Task: estimate the r²SCAN+SOC result for AuSe3SrY (Cmcm, No. 63).
Answer: atomic volume 25.4 Å3/atom